Calculated properties

compound & space group & system & functional & remark & result \\
\hline
amorphous Si3N4 surface terminated with 4.3 NH2 and 4.3 NH groups per nm² & - & band of the N-H stretch of NH bonded to Hf and Si (one mode per cell) at the reacting site after the step N-H* + Hf(NMe2)4 → N-Hf(NMe2)3* + HNMe2, 1.2 nm² per periodic cell & PBEsol & one small patch, and a learned potential made the glass; the product may have lower forms & mean bond distance of the stretching bonds 1.029 Å \\
wurtzite GaN & P63mc & Cd on Ga's site next to Zn on Ga's site, charge 0, spin 1, about C1 symmetry, nucleus: Ga with 4 N at 1.93 to 1.95 Å, 1.93 Å from the atom with the most spin, mean of 2 alike & r2SCAN on HSE06 geometries & the sign means little, as η is near 1 & CQ(⁶⁹Ga) -6.19 MHz \\
aluminum nitride & - & Hf-Mg pair (Hf_{Al}–Mg_{Al}), charge -1, spin 1/2, about Cs symmetry, nucleus: N with 3 Al at 1.87 to 1.89 Å and 1 Hf at 2.12 Å, 2.12 Å from the atom with the most spin & DD-PBE0 on HSE06 geometries & rough, as it's sensitive to the k-mesh & a_iso(¹⁴N) 5.96 MHz; ¹⁴N anisotropic hyperfine constant b (A∥ = a + 2b) 1.28 MHz \\
V2AlC & P63/mmc & B trapped at a vacancy of Al, B next to 6 V and 6 Al, including the vacancy's formation, B taken from B2H6 with release of H2, removed Al referred to the pure element & RPBE on rescaled r2SCAN geometries & not checked against measurements & dissolution energy neglecting zero-point vibrations 2.28 eV; ZPE-corrected solution energy (ZPE from r2SCAN) 1.88 eV \\
monoclinic HfO2(001) hydroxylated to 7.6 bridged OH groups/nm² & - & Cl atom (in AlCl2; bonded to Al) of reacted AlCl3 (split into AlCl2 (on Hf and O) and Cl (on Hf)), θ = 0.95 nm⁻² & r2SCAN ΔSCF on r2SCAN+rVV10 geometries & its lab check passed, but had no case like this; other products may be lower & Cl 2p3/2 binding energy (referenced to the vacuum level of the adsorbate-free surface, calibrated to one measured line) 203.50 eV \\
MgO & Fm-3m & Al on Mg's site next to interstitial H, charge +1, spin 1/2, about Cs symmetry & DD-PBE0 on HSE06 geometries & this charge is never the stable one & net unpaired spin on all aluminum atoms combined 0.00 electrons; net unpaired spin on all hydrogen atoms combined 0.52 electrons; net unpaired spin on all magnesium atoms combined 0.01 electrons; net unpaired spin on all oxygen atoms combined 0.46 electrons \\
a single Ti adatom on Co(0001) under 1.5% of biaxial compression & - & - & RPBE & - & dTS(ad–Co), shortest, lowest-barrier hop 2.23 Å; saddle-point height over the outermost atom of the clean surface, lowest-energy hopping path 1.77 Å; q_Bader at the saddle point of the easiest hop 0.95 e; adatom local spin magnetic moment, magnitude, by Hirshfeld analysis at the saddle of the minimum-barrier hop 1.20 μB \\
OsAl & Pm-3m & Sn on Os's site, rich limits set by the pure elements or spontaneous vacancies, ignoring other compounds & RPBE on r2SCAN geometries & not checked against measurements & heat of solution of bulk tin at the Os-rich limit 1.37 eV; heat of solution of bulk tin at the Al-rich limit 0.65 eV \\
indium interstitial close to the amorphous HfO2/amorphous InGaZn4O7 interface & - & 1.6 Å into the amorphous InGaZn4O7 from interface 1, bonded to 5 O at charge +3, Fermi level at the VBM of amorphous InGaZn4O7, against tetragonal In & HSE06 & one site in one model; includes a wider rearrangement of the stack; not converged with the cell's size; a hybrid's energy for a metal is a doubtful reference; not checked against measurements & E_f (q = +3) -7.07 eV \\
(101) surface of α-cristobalite SiO2 with OCH3 at a coverage of 4.9 nm⁻² & - & C atom (in C2H6In; bonded to 3 H and In; one of 2 alike) of reacted InMe3 (split into C2H6In (on O) and C2H6 (with CH3 from the slab, with no bond to the surface)), θ = 0.61 nm⁻² & r2SCAN+rVV10 & other products may be lower & shortest C–H bond length 1.08 Å; maximum C–H bond length 1.09 Å; d(C–In) 2.15 Å; height above the topmost non-hydrogen atom of the adsorbate-free surface 0.4 Å \\
*CH3CHCH3 → *CH3CCH3 + *H on Ni2Al3(10-11) (Al-terminated) & - & - & RPBE//rev-vdW-DF2 & - & activation barrier relative to the adsorbed reactant 1.41 eV \\
W(110) with an adatom & - & reaction W* + CO(g) → W(CO)* at the added W atom (originally bonded to 4 W), 1.77 nm² cell & RPBE//r2SCAN+rVV10 & not checked against measurements; a state may be metastable & reaction energy of the ligand's uptake -1.57 eV \\